Within vdW-DF-cx, a (11-20)-oriented trigonal PdNi2 surface (space group P-3m1) (5.3 Å film) (remark: doubtful: it includes the strain energy of another functional's geometry) is found to have a surface energy per unit area of 2.56 J/m2.
Within DFT (PBEsol), the (100) surface of Cs2SnBrCl5 (space group I4mm) (14.8 Å film) is found to have a surface energy per unit area of 0.09 J/m2.
a (11-20)-oriented wurtzite AgBr surface (space group P63mc) (13.1 Å film) was studied in DFT-LDA, where its surface energy per unit area equals 0.09 J/m2.
a (010)-oriented orthorhombic TiPtSi2 surface (space group Pmn21) (16.4 Å film) was studied in PET-OMat-S (machine-learned potential), where its surface energy per unit area equals 1.50 J/m2.
Within RPBE, the (11-20) surface of wurtzite AlAs (space group P63mc) (6.0 Å film) (remark: doubtful: it includes the strain energy of another functional's geometry) is found to have a surface energy per unit area of 0.60 J/m2.
Within rev-vdW-DF2, the (110) surface of fluorite-type Al2Cu (space group Fm-3m) (6.1 Å film) (remark: doubtful: it includes the strain energy of another functional's geometry) is found to have a surface energy per unit area of 1.42 J/m2.
a (111)-oriented L12-ordered Fe3Pt surface (6.5 Å film) was studied in MACE-MPA-0 (machine-learned potential), where its surface energy per unit area equals 1.78 J/m2.
Within DFT (PBEsol), a (11-20)-oriented trigonal CuInSSe surface (space group P3m1) (8.0 Å film) is found to have a surface energy per unit area of 0.31 J/m2.
Within EAM (force field), a (0001)-oriented rhombohedral TiW4 surface (space group R-3m) (4.6 Å film) is found to have a surface energy per unit area of 3.34 J/m2.
a (100)-oriented orthorhombic PbCd4Se5 surface (space group Imm2) (8.9 Å film) was studied in PET-MAD-S 1.6 (machine-learned potential), where its surface energy per unit area equals 0.30 J/m2.
The (11-20) surface of NaSbTe2 (space group P3m1) (7.8 Å film) was studied in DFT (PBEsol) (remark: doubtful: the cells may differ in a second way, such as a distortion that only some of them made, so their differences needn't come from the stated change), where its surface energy per unit area equals 0.09 J/m2.
a (11-20)-oriented CuPt-ordered In2PAs surface (space group R3m) (8.5 Å film) was studied in r2SCAN meta-GGA, where its surface energy per unit area equals 0.62 J/m2.
Within DFT-LDA, a (100)-oriented tetragonal YMnAl surface (space group P4/nmm) (4.2 Å film) (remark: doubtful: it includes the strain energy of another functional's geometry) is found to have a surface energy per unit area of 1.57 J/m2.
Within r²SCAN+D4, the (0001) surface of trigonal Te (space group P3121) (4.0 Å film) (remark: doubtful: it includes the strain energy of another functional's geometry) is found to have a surface energy per unit area of 0.52 J/m2.
Within DFT (PBEsol), a (11-20)-oriented trigonal GaAlInP3 surface (space group P3m1) (7.9 Å film) is found to have a surface energy per unit area of 0.78 J/m2.
Within r2SCAN meta-GGA, a (001)-oriented monoclinic Ir2SbAsS2 surface (space group P21) (17.7 Å film) (remark: doubtful: it includes the strain energy of another functional's geometry) is found to have a surface energy per unit area of 1.31 J/m2.
a (100)-oriented orthorhombic TaNbAsP surface (space group Imm2) (8.4 Å film) was studied in r2SCAN meta-GGA, where its surface energy per unit area equals 2.57 J/m2.
a (110)-oriented cubic KI surface (space group Pm-3m) (9.2 Å film) was studied in r²SCAN+D4 (remark: doubtful: it includes the strain energy of another functional's geometry), where its surface energy per unit area equals 0.19 J/m2. In the lab, KI (Fm-3m) shows a surface energy of 0.139 J/m² ((001) face, extrapolated to 0 K, cleavage or contact angle).
Within MACE-MPA-0 (machine-learned potential), the (100) surface of WMo (space group C2/m) (13.3 Å film) is found to have a surface energy per unit area of 3.04 J/m2.
Within DFT-LDA, a (11-20)-oriented rhombohedral AgInS2 surface (space group R-3m) (3.8 Å film) (remark: doubtful: it includes the strain energy of another functional's geometry) is found to have a surface energy per unit area of 0.33 J/m2.
Within DFT (PBEsol), a (110)-oriented orthorhombic Hf2Ni3Si4 surface (space group Cmce) (4.8 Å film) is found to have a surface energy per unit area of 2.19 J/m2.
The (11-20) surface of CdZrCSe (space group P3m1) (6.0 Å film) was studied in r2SCAN meta-GGA (remark: doubtful: it includes the strain energy of another functional's geometry), where its surface energy per unit area equals 0.50 J/m2.
Within DFT (PBEsol), the (11-20) surface of PTaC2 (space group R3m) (15.2 Å film) (remark: doubtful: the cells may differ in a second way, such as a distortion that only some of them made, so their differences needn't come from the stated change) is found to have a surface energy per unit area of 0.93 J/m2.
a (100)-oriented orthorhombic TiGeSi surface (space group Fdd2) (4.9 Å film) was studied in PET-OMAD-S (machine-learned potential), where its surface energy per unit area equals 1.45 J/m2.
The (001) surface of Ti2NbN3 (space group I4/mmm) (6.4 Å film) was studied in DFT (PBE) (remark: doubtful: it includes the strain energy of another functional's geometry), where its surface energy per unit area equals 1.23 J/m2.
Within DFT (PBE), the (11-20) surface of wurtzite InN (space group P63mc) (10.6 Å film) (remark: doubtful: it includes the strain energy of another functional's geometry) is found to have a surface energy per unit area of 1.30 J/m2.
a (001)-oriented Ruddlesden-Popper Sr2TiO4 surface (12.5 Å film) was studied in PET-MAD-S 1.6+D3(BJ) (machine-learned potential), where its surface energy per unit area equals 0.94 J/m2.
a (11-20)-oriented hexagonal HfZr surface (space group P-6m2) (4.8 Å film) was studied in PW91 (remark: doubtful: it includes the strain energy of another functional's geometry), where its surface energy per unit area equals 1.71 J/m2.
Within WC, a (110)-oriented tetragonal TiZrCN surface (space group P4/mmm) (11.2 Å film) (remark: doubtful: it includes the strain energy of another functional's geometry) is found to have a surface energy per unit area of 1.41 J/m2.
Within revPBE+D3(BJ), a (100)-oriented tetragonal GeSiO4 surface (space group P-421m) (6.5 Å film) (remark: doubtful: it includes the strain energy of another functional's geometry) is found to have a surface energy per unit area of 1.40 J/m2.
Within DFT (PBEsol), a (010)-oriented orthorhombic WSiC2 surface (space group Pmn21) (6.6 Å film) is found to have a surface energy per unit area of 3.05 J/m2.
Within rVV10, a (11-20)-oriented rhombohedral MgZrN2 surface (space group R-3m) (9.7 Å film) (remark: doubtful: it includes the strain energy of another functional's geometry) is found to have a surface energy per unit area of 2.58 J/m2.